gaseous YCl3, name: yttrium trichloride by ωB97M-V//ωB97X-D3(BJ) => Y 5s component of the MO hosting the attached electron after geometry relaxation of the anion 43 %, Y 4d component of the MO hosting the attached electron after geometry relaxation of the anion 36 %, contribution from outside the free atoms' occupied shells to the extra electron's orbital in the optimised anion 19 %, √⟨r²⟩ of the excess-electron orbital at the anion's equilibrium structure 2.1 Å
gaseous YCl2(OEt), name: dichloro(ethoxo)yttrium by ωB97M-V//ωB97X-D3(BJ) => Y 5s component of the MO hosting the attached electron after geometry relaxation of the anion 46 %, Y 4d component of the MO hosting the attached electron after geometry relaxation of the anion 27 %, contribution from outside the free atoms' occupied shells to the extra electron's orbital in the optimised anion 25 %, √⟨r²⟩ of the excess-electron orbital at the anion's equilibrium structure 2.3 Å